DFT results

compound & system & theory & remark & result \\
\hline
non-crystalline In–Ga–Zn oxide with [In]:[Ga]:[Zn] = 5:1:6 & In atom (neighbours O at 2.11, 2.12, 2.13, 2.15 and 2.25 Å; nearest metal Zn at 2.99 Å; 2.02 Å from the defect) at an O vacancy with one H 2.4 Å away (charge 0; as H on metal; the missing O was bonded to 2 In and 2 Zn; the metals nearest to the vacant site are In at 1.8 Å, In at 2.0 Å, In at 2.5 Å, Zn at 2.5 Å and Zn at 2.8 Å) & HSE06 on r2SCAN geometries & a learned potential made the glass; it may ionize in a larger cell; this form is never the stable one in HSE06 & s-channel spin population in the atom's projector augmented-wave sphere 0.031 electrons; α minus β p-electron population in the atom's PAW sphere 0.031 electrons; spin-up minus spin-down d occupation in the atom's PAW sphere 0.012 electrons \\
non-crystalline In-Ga oxide of metal composition In:Ga = 1:2 & O atom (neighbours Ga at 1.91 Å (which has 4 O), Ga at 1.96 Å (5 O), In at 2.15 Å (4 O); 5.92 Å from the defect) at an O vacancy holding one H (charge 0; as H on metal; the missing O was bonded to 3 Ga; nearest metals Ga at 1.6 Å, Ga at 2.2 Å, Ga at 2.6 Å, Ga at 2.8 Å and Ga at 3.1 Å) & r2SCAN meta-GGA & a learned potential made the glass; this form is never the stable one in HSE06 & s-channel spin population in the atom's projector augmented-wave sphere 0.006 electrons; α minus β p-electron population in the atom's PAW sphere 0.068 electrons \\
non-crystalline In–Ga–Zn oxide with [In]:[Ga]:[Zn] = 2:3:1 & In atom (neighbours O at 2.08, 2.14, 2.16, 2.21, 2.41 and 2.43 Å; nearest metal Ga at 3.08 Å; 5.07 Å from the defect) at an O vacancy with one H 3.4 Å away (charge 0; as H on metal; the missing O was bonded to 2 In and 2 Ga; the metals nearest to the vacant site are In at 2.2 Å, In at 2.3 Å, Zn at 2.4 Å, In at 2.7 Å and Ga at 3.2 Å) & LAK on r2SCAN geometries & a learned potential made the glass; this form is never the stable one in HSE06 & s-channel spin population in the atom's projector augmented-wave sphere 0.003 electrons; α minus β p-electron population in the atom's PAW sphere 0.001 electrons; spin-up minus spin-down d occupation in the atom's PAW sphere 0.000 electrons \\
non-crystalline Ga-Zn oxide of metal composition Ga:Zn = 1:5 & O atom (neighbours Ga at 1.91 Å (which has 3 O), Zn at 2.01 Å (4 O), Zn at 2.09 Å (4 O), Zn at 2.11 Å (4 O); 3.04 Å from the defect) at an O vacancy holding one H (charge 0; as H on metal; the missing O was bonded to 1 Ga and 2 Zn; nearest metals Ga at 1.6 Å, Zn at 1.9 Å, Zn at 1.9 Å, Zn at 2.9 Å and Ga at 3.2 Å) & r2SCAN meta-GGA & a learned potential made the glass; it may ionize in a larger cell; this form is never the stable one in HSE06 & s-channel spin population in the atom's projector augmented-wave sphere 0.006 electrons; α minus β p-electron population in the atom's PAW sphere 0.055 electrons \\
non-crystalline In–Ga–Zn oxide with [In]:[Ga]:[Zn] = 2:1:3 & In atom (neighbours O at 2.09, 2.20, 2.24, 2.27 and 2.31 Å; nearest metal Zn at 2.96 Å; 1.83 Å from the defect) at an O vacancy with one H 2.1 Å away (charge 0; as H on metal; the missing O was bonded to 2 In, 1 Ga and 1 Zn; the metals nearest to the vacant site are In at 1.7 Å, In at 1.8 Å, Ga at 2.5 Å, Zn at 2.6 Å and Zn at 3.2 Å) & LAK on r2SCAN geometries & a learned potential made the glass; this form is never the stable one in HSE06 & s-channel spin population in the atom's projector augmented-wave sphere 0.051 electrons; α minus β p-electron population in the atom's PAW sphere 0.054 electrons; spin-up minus spin-down d occupation in the atom's PAW sphere 0.015 electrons \\
amorphous InGaZnO4 with a low mass density of 4.75 g cm⁻³ & In atom (neighbours O at 2.09, 2.13, 2.20 and 2.36 Å; H at 2.02 Å; nearest metal Ga at 3.01 Å; 1.76 Å from the defect) with the most spin in its sphere at an O vacancy holding one H (charge 0; as H on metal; the missing O was bonded to 3 In; nearest metals In at 1.8 Å, In at 2.0 Å, In at 2.2 Å, Zn at 3.1 Å and Zn at 3.3 Å) & HSE06 on r2SCAN geometries & a learned potential made the glass; it may ionize in a larger cell; this form is never the stable one in HSE06 & s-channel spin population in the atom's projector augmented-wave sphere 0.097 electrons; α minus β p-electron population in the atom's PAW sphere 0.057 electrons; spin-up minus spin-down d occupation in the atom's PAW sphere 0.008 electrons \\
non-crystalline Ga-Zn oxide of metal composition Ga:Zn = 1:2 & H atom (neighbours Ga at 1.60 Å (which has 3 O), Zn at 1.82 Å (3 O); nearest O at 2.64 and 2.66 Å) at an O vacancy holding one H (charge 0; as H on metal; the missing O was bonded to 2 Ga and 1 Zn; nearest metals Zn at 1.6 Å, Ga at 2.0 Å, Ga at 2.6 Å, Ga at 3.2 Å and Zn at 3.2 Å) & LAK on r2SCAN geometries & a learned potential made the glass; it may ionize in a larger cell; this form is never the stable one in HSE06 & s-channel spin population in the atom's projector augmented-wave sphere 0.001 electrons \\
non-crystalline In-Zn oxide of metal composition In:Zn = 1:3 & O atom (neighbours Zn at 1.91 Å (which has 4 O), Zn at 1.93 Å (4 O), Zn at 1.96 Å (3 O), Zn at 2.01 Å (4 O); 5.97 Å from the defect) at an O vacancy holding one H (charge 0; as H on metal; the missing O was bonded to 4 Zn; nearest metals Zn at 1.9 Å, Zn at 2.1 Å, Zn at 2.1 Å, Zn at 2.7 Å and Zn at 3.3 Å) & HSE06 on r2SCAN geometries & a learned potential made the glass; the structure isn't a minimum in HSE06; it may ionize in a larger cell; this form is never the stable one in HSE06 & s-channel spin population in the atom's projector augmented-wave sphere 0.004 electrons; α minus β p-electron population in the atom's PAW sphere 0.030 electrons \\
non-crystalline In-Zn oxide of metal composition In:Zn = 1:1 & O atom (neighbours Zn at 1.93 Å (which has 3 O), Zn at 1.93 Å (4 O), Zn at 1.99 Å (4 O), Zn at 2.17 Å (4 O); 3.57 Å from the defect) at an O vacancy holding one H (charge 0; as H on metal; the missing O was bonded to 1 In and 2 Zn; nearest metals Zn at 1.6 Å, In at 2.1 Å, Zn at 2.3 Å, In at 2.9 Å and Zn at 3.4 Å) & HSE06 on r2SCAN geometries & a learned potential made the glass; this form is never the stable one in HSE06 & s-channel spin population in the atom's projector augmented-wave sphere 0.005 electrons; α minus β p-electron population in the atom's PAW sphere 0.071 electrons \\
non-crystalline In–Ga–Zn oxide with [In]:[Ga]:[Zn] = 1:1:2 & O atom (neighbours Zn at 1.98 Å (which has 5 O), Zn at 2.03 Å (3 O), Ga at 2.05 Å (5 O), In at 2.09 Å (4 O); 2.38 Å from the defect) at an O vacancy with one H 4.7 Å away (charge 0; as H on metal; the missing O was bonded to 1 In and 2 Zn; the metals nearest to the vacant site are In at 1.6 Å, Zn at 2.2 Å, Zn at 2.4 Å, Zn at 3.1 Å and Ga at 3.4 Å) & HSE06 on r2SCAN geometries & a learned potential made the glass; it may ionize in a larger cell; this form is never the stable one in HSE06 & s-channel spin population in the atom's projector augmented-wave sphere 0.006 electrons; α minus β p-electron population in the atom's PAW sphere 0.081 electrons \\
non-crystalline In-Zn oxide of metal composition In:Zn = 5:1 & O atom (neighbours Zn at 1.85 Å (which has 3 O), Zn at 1.98 Å (4 O), In at 2.08 Å (4 O); 2.38 Å from the defect) with the most spin in its sphere at interstitial H (charge 0; as H on metal; nearest metals Zn at 1.8 Å, In at 2.2 Å, In at 2.8 Å, In at 3.0 Å and Zn at 3.1 Å) & r2SCAN meta-GGA & a learned potential made the glass; the structure isn't a minimum in HSE06; this form is never the stable one in HSE06 & s-channel spin population in the atom's projector augmented-wave sphere 0.004 electrons; α minus β p-electron population in the atom's PAW sphere 0.252 electrons \\
non-crystalline In–Ga–Zn oxide with [In]:[Ga]:[Zn] = 1:3:2 & O atom (neighbours Ga at 1.88 Å (which has 4 O), Ga at 1.90 Å (3 O), Ga at 1.91 Å (4 O); 1.79 Å from the defect) at an O vacancy (charge +1; the missing O was bonded to 3 Ga; nearest metals Ga at 2.1 Å, Ga at 2.5 Å, Ga at 2.6 Å, Zn at 2.7 Å and Ga at 3.5 Å) & HSE06 on r2SCAN geometries & a learned potential made the glass; this form is never the stable one in HSE06 & s-channel spin population in the atom's projector augmented-wave sphere 0.009 electrons; α minus β p-electron population in the atom's PAW sphere 0.056 electrons \\